## reduced-density amorphous InGaZnO4 (ρ = 5.24 g cm⁻³), Zn atom (neighbours O at 1.87, 1.90 and 1.94 Å; nearest metal Ga at 3.12 Å; 3.5 Å from the defect) at interstitial H (charge +1; as a hydroxyl; nearest metals Zn at 2.5 Å, In at 2.7 Å, Ga at 3.2 Å, Ga at 3.4 Å and Zn at 3.5 Å)
r²SCAN results
remark: not checked against measurements; a learned potential made the glass; without the cell's charged background, about 0.2 eV higher per unit of positive charge; with the core hole its sign may differ
Zn 1s binding energy shift in the initial-state approximation, relative to the Zn mean in the pristine film: 0.92 eV
initial-state chemical shift of the Zn 1s XPS binding energy from the same atom's defect-free value: 1.13 eV

## amorphous In-Ga-Zn-O (In:Ga:Zn = 2:1:1), Zn atom (neighbours O at 1.91, 1.95 and 2.02 Å; H at 1.72 Å; nearest metal Zn at 2.98 Å; 1.72 Å from the defect) at an O vacancy holding two H (charge +2; as one H on metal and a hydroxyl; the missing O was bonded to 1 In, 1 Ga and 2 Zn; nearest metals In at 1.8 Å, Zn at 2.0 Å, Zn at 2.2 Å, Ga at 2.4 Å and Zn at 3.6 Å)
r²SCAN results
remark: not checked against measurements; a learned potential made the glass; without the cell's charged background, about 0.2 eV higher per unit of positive charge; with the core hole its sign may differ
Zn 1s binding energy shift in the initial-state approximation, relative to the Zn mean in the pristine film: 0.62 eV
initial-state chemical shift of the Zn 1s XPS binding energy from the same atom's defect-free value: 0.56 eV

## non-crystalline In-Zn oxide of metal composition In:Zn = 1:3, Zn atom (bonded to 4 O; 3.45 Å from the defect) at an O vacancy holding one H (charge +1; as H on metal; the missing O was bonded to 2 In and 2 Zn; nearest metals In at 2.1 Å, Zn at 2.2 Å, In at 2.5 Å, Zn at 2.7 Å and Zn at 2.7 Å)
r²SCAN results
remark: not checked against measurements; a learned potential made the glass; without the cell's charged background, about 0.2 eV higher per unit of positive charge; with the core hole its sign may differ
Zn 1s binding energy shift in the initial-state approximation, relative to the Zn mean in the pristine film: -0.14 eV
initial-state chemical shift of the Zn 1s XPS binding energy from the same atom's defect-free value: -0.10 eV

## amorphous In-Ga-Zn-O (In:Ga:Zn = 1:3:6), Zn atom (bonded to 3 O; to 4 O without the defect; 2.20 Å from the defect) at an O vacancy (charge 0; the missing O was bonded to 1 Ga and 2 Zn; nearest metals Zn at 1.6 Å, Ga at 1.6 Å, Zn at 2.2 Å, Zn at 2.6 Å and Ga at 3.3 Å)
r²SCAN results
remark: not checked against measurements; a learned potential made the glass; with the core hole its sign may differ
Zn 1s binding energy shift in the initial-state approximation, relative to the Zn mean in the pristine film: 0.94 eV
initial-state chemical shift of the Zn 1s XPS binding energy from the same atom's defect-free value: 1.03 eV

## amorphous In-Ga-Zn-O (In:Ga:Zn = 1:3:2), Zn atom (bonded to 5 O; 3.80 Å from the defect) at interstitial H (charge +1; as a hydroxyl; nearest metals Zn at 2.4 Å, Zn at 2.5 Å, In at 2.6 Å, Zn at 2.7 Å and Zn at 3.0 Å)
r²SCAN results
remark: not checked against measurements; a learned potential made the glass; without the cell's charged background, about 0.2 eV higher per unit of positive charge; with the core hole its sign may differ
Zn 1s binding energy shift in the initial-state approximation, relative to the Zn mean in the pristine film: 0.35 eV
initial-state chemical shift of the Zn 1s XPS binding energy from the same atom's defect-free value: 0.02 eV

## amorphous In-Ga-Zn oxide (In:Ga:Zn = 1:1:4), Zn atom (bonded to 4 O; 3.30 Å from the defect) at an O vacancy holding one H (charge -1; as H on metal; the missing O was bonded to 4 Zn; nearest metals Zn at 1.1 Å, Zn at 1.6 Å, Zn at 2.2 Å, Zn at 3.2 Å and Zn at 3.3 Å)
r²SCAN results
remark: not checked against measurements; a learned potential made the glass; metals trap two of the electrons, and in HSE06 such forms are almost never as stable as charge +1; includes a lasting rearrangement of the glass; without the cell's charged background, about 0.2 eV higher per unit of positive charge; with the core hole its sign may differ
Zn 1s binding energy shift in the initial-state approximation, relative to the Zn mean in the pristine film: -0.26 eV
initial-state chemical shift of the Zn 1s XPS binding energy from the same atom's defect-free value: 0.04 eV

## amorphous In-Zn oxide (In:Zn = 1:5), Zn atom (bonded to 5 O; to 4 O without the defect; 3.49 Å from the defect) at an O vacancy holding two H (charge +2; as one H on metal and a hydroxyl; the missing O was bonded to 3 In; nearest metals In at 2.1 Å, In at 2.2 Å, In at 2.9 Å, Zn at 3.5 Å and In at 3.6 Å)
r²SCAN results
remark: not checked against measurements; a learned potential made the glass; without the cell's charged background, about 0.2 eV higher per unit of positive charge; with the core hole its sign may differ
Zn 1s binding energy shift in the initial-state approximation, relative to the Zn mean in the pristine film: -0.08 eV
initial-state chemical shift of the Zn 1s XPS binding energy from the same atom's defect-free value: -0.11 eV

## amorphous In-Zn oxide (In:Zn = 1:1), Zn atom (bonded to 4 O; to 5 O without the defect; 3.07 Å from the defect) at an O vacancy (charge +2; the missing O was bonded to 1 In and 3 Zn; nearest metals Zn at 1.9 Å, In at 2.1 Å, Zn at 2.2 Å, Zn at 3.1 Å and Zn at 3.2 Å)
r²SCAN results
remark: not checked against measurements; a learned potential made the glass; without the cell's charged background, about 0.2 eV higher per unit of positive charge; with the core hole its sign may differ
Zn 1s binding energy shift in the initial-state approximation, relative to the Zn mean in the pristine film: 0.55 eV
initial-state chemical shift of the Zn 1s XPS binding energy from the same atom's defect-free value: 0.33 eV

## amorphous In-Ga-Zn-O (In:Ga:Zn = 1:1:2), Zn atom (bonded to 4 O; 3.76 Å from the defect) at interstitial H (charge -1; as a hydroxyl; nearest metals Ga at 2.5 Å, In at 2.7 Å, Ga at 2.8 Å, In at 3.0 Å and Zn at 3.1 Å)
r²SCAN results
remark: not checked against measurements; a learned potential made the glass; the structure isn't a minimum in HSE06; metals trap two of the electrons, and in HSE06 such forms are almost never as stable as charge +1; includes a lasting rearrangement of the glass; without the cell's charged background, about 0.2 eV higher per unit of positive charge; with the core hole its sign may differ
Zn 1s binding energy shift in the initial-state approximation, relative to the Zn mean in the pristine film: -0.37 eV
initial-state chemical shift of the Zn 1s XPS binding energy from the same atom's defect-free value: -0.07 eV